Ta4N5 in I4/m, tetragonal, migration of the H interstitial, top of the minimum-energy path for diffusion along [001], 1 N in the first coordination shell of H by r2SCAN meta-GGA → vibrational quantum of H for the lower of two modes orthogonal to the reaction coordinate (rigid host) 225 meV, energy ħω of the higher of the two H modes transverse to the diffusion path (frozen lattice) 280 meV
TiTaN2 in I41/amd, tetragonal, point defect H_i, ground-state interstitial site, H with 2 Ta + 2 Ti + 4 N nearest neighbours by r2SCAN meta-GGA (remark: the real crystal is probably full of vacancies, unlike this ideal one) → smallest ħω of the three localized H modes in a rigid host lattice 172 meV, intermediate ħω of the three localized H modes in a rigid host lattice 186 meV, highest of the three localised-mode energies of hydrogen (frozen host) 204 meV